DFT results

When Zn3InAlS6 (space group R3) is calculated with optB88-vdW, the electron effective mass is 0.24 m₀. We ran mBEEF on MgCrO4 (space group I41/amd) and found that its electron effective mass is 1.65 m₀. We ran LDA on Ga2AlInAs3Sb (space group Cm) (remark: doubtful: the gap is so narrow that the bands may be inverted) and found that its electron effective mass is 0.02 m₀. We ran PBEsol on MgZnPoTe (space group Cc) and found that its electron effective mass is 0.08 m₀. When Na3MnH6 (space group R-3) is calculated with r2SCAN, the electron effective mass is 2.22 m₀. We ran r2SCAN on RbKAgNbO4 (space group I-4) and found that its electron effective mass is 0.66 m₀. We ran r²SCAN+D3(BJ) on Li2ThBr6 (space group P-31m) (remark: doubtful) and found that its electron effective mass is 8.13 m₀. When GaB2NP2 (space group P3m1) is calculated with r2SCAN, the electron effective mass is 0.24 m₀. We ran PBEsol on HfMn2O6 (space group P-31m) (remark: not the ground state; doubtful) and found that its electron effective mass is 2.73 m₀. When MgCdZn3S5 (space group R3m) is calculated with r2SCAN, the electron effective mass is 0.21 m₀. When ScInN2 (space group P4/nmm) is calculated with r2SCAN, the electron effective mass is 0.35 m₀. We ran AK13 on Sr4SiGeO8 (space group F222) and found that its electron effective mass is 0.75 m₀. When Ga7P2As3Sb2 (space group R3m) is calculated with HSE06, the electron effective mass is 0.07 m₀. We ran GLLB-SC on Be2C3 (space group Pnnm) and found that its electron effective mass is 0.37 m₀. When AgScS2 (space group I-42d) is calculated with WC, the electron effective mass is 0.79 m₀. We ran MS-B86bl on BaPbZr2O6 (space group Imm2) and found that its electron effective mass is 0.62 m₀. When BeHg2Zn2Se5 (space group I-4m2) is calculated with mBEEF, the electron effective mass is 0.10 m₀. We ran HSE06 on Ga4AlSbAs4 (space group R3m) and found that its electron effective mass is 0.07 m₀. We ran LAK on Mg3HgSSe3 (space group Amm2) and found that its electron effective mass is 0.19 m₀. We ran r2SCAN on Sc2YAl2N5 (space group R3m) and found that its electron effective mass is 0.33 m₀. We ran PBEsol on NaLi2AuI4 (space group I-42m) and found that its electron effective mass is 0.32 m₀. When TiRuAl2 (space group F-43m) is calculated with SCAN+rVV10, the electron effective mass is 0.41 m₀. When Pb5S2Se3 (space group I4/mmm) is calculated with HSE06, the electron effective mass is 0.16 m₀. When Ti2Si3C5 (space group P3m1) is calculated with SCAN, the electron effective mass is 0.68 m₀. We ran r2SCAN on CaCdZn2Se4 (space group Pmm2) and found that its electron effective mass is 0.16 m₀. We ran PBEsol on LuBiO4 (space group C2/c) and found that its electron effective mass is 0.24 m₀. When K2MoF5 (space group P4/mmm) is calculated with TPSS (remark: not the ground state; doubtful), the electron effective mass is 3.05 m₀. When Lu2ScInN4 (space group P4/mmm) is calculated with r2SCAN, the electron effective mass is 0.10 m₀. We ran HISS on CuAlSnS4 (space group I-4) and found that its electron effective mass is 0.31 m₀. We ran PBEsol on Ba2CaSnSe2S2 (space group P2/m) and found that its electron effective mass is 0.42 m₀. We ran vdW-DF-cx on NaLiMgSe2 (space group I-4m2) and found that its electron effective mass is 0.21 m₀. We ran PBEsol+D3 on LiO2Cl (space group C2/c) and found that its electron effective mass is 0.67 m₀.